At the r²SCAN+D4 level, Bi8 Se1 [No. 164] shows a formation energy from the elements of 0.01 eV/atom. At the r2SCAN level, Hf1 Ni2 O12 Re3 [No. 65] shows a formation energy from the elements of -1.88 eV/atom. At the the study of doping limits (r²SCAN+rVV10, against HSE06's band edges) level, Al2 As2 In1 Sb1 [No. 36] shows a VBM-referenced Fermi energy at the hole-doping limit of -0.66 eV and an n-type doping limit below the conduction band minimum of -0.19 eV. According to r²SCAN+U+rVV10, Li2Ni5O6 [R-3m] has a K0 of 146 GPa. At the r²SCAN+rVV10 level, the C1 N4 Si2(111) surface [No. 41] (remark: may be polar) shows a surface energy σ of 1.82 J/m². According to r2SCAN, the Hf2 Ta1 W3(02-21) surface [No. 166] has a work function of 3.93 eV. At the r2SCAN level, B4 Bi2 Na1 Ta11 [No. 47] shows a formation energy ΔEcp relative to the most competing phases of 70 meV per atom and a DOS(EF) of 0.39 per eV per atom. At the r2SCAN level, N8 O4 Rb1 Zr10 [No. 11] shows a formation energy from the elements of -2.29 eV/atom. At the r²SCAN+U+rVV10 level, YAgP2S6 [Cc] shows a sliding energy barrier of 1.58 meV/Å² and a sliding energy barrier (higher value if there are two interlayer gaps) of 1.58 meV/Å². According to the study of adsorption in HSE06 (starting from r²SCAN's structures), the Bi1 Cl4 Cu1(110) surface [No. 91] (slab: large) has an adsorption energy E_ads of CO calculated with the HSE06 hybrid functional of -0.60 eV. According to r2SCAN, In2 Ni3 Sn1 [No. 191] has a volume per atom of 17.0 Å3/atom. According to r2SCAN, Na1 O6 Pa1 Sr1 Zr1 [No. 7] has a K0 of 122 GPa. At the r2SCAN level, Be1 H4 Mg1 [No. 62] shows a hole polaron level depth (ε_pol − E_VBM) of 4.00 eV and a self-trapping energy for holes of 0.96 eV. At the HSE06+D3 level, Bi4 Hf3 S12 [No. 12] shows a volume per atom of 23.7 Å3/atom. According to r2SCAN, the Ga3 Zr1(112) surface [No. 139] has a work function of 3.80 eV. According to r2SCAN, Ga2 N4 Sr1 Zn2 [No. 83] has a density of 6.11 g/cm³, a formation energy ΔEcp relative to the most competing phases of 26 meV per atom and an atomization energy per atom of 3.79 eV/atom. At the HSE06, as a correction to r²SCAN level, the Gd2 Hf1 Mg1 O6(121) surface [No. 11] (remark: about 1.3 eV less on a face of like energy) shows a depth of the HSE06 conduction band minimum below the vacuum level of 1.24 eV and an ionization energy I from DFT-HSE06 of 7.31 eV. According to r²SCAN+rVV10, NaNdSe2 [R-3m] has a formation energy from the elements of -1.96 eV/atom. According to r2SCAN, the Ge1 La3 Li3 Ni2(11-20) surface [No. 189] (non-spin-polarized) has a surface energy σ of 0.84 J/m². At the r2SCAN level, the magnesium chromate(10-11) surface [No. 152] (non-spin-polarized) shows a surface energy σ of 0.42 J/m². At the r2SCAN level, As1 Os1 S1 [No. 4] shows a density of 9.81 g/cm³ and an atomization energy per atom of 4.94 eV/atom. In the lab, As1 Os1 S1 (arsenopyrite type, P21/c) shows a density of 10.03 g/cm³ (298 K, X-ray density). At the HSE06 level, Cu2 Se3 Si1 [No. 9] shows a theoretical band-gap energy of 1.22 eV. According to r²SCAN+rVV10, Pd1 Ti4 Zn1 [No. 123] has a volume per atom of 15.8 Å3/atom. At the r²SCAN+rVV10 level, K1 Pt1 Se2 [No. 139] (remark: the magnetic order is undecided) shows a magnetization M of 0.12 μB per atom.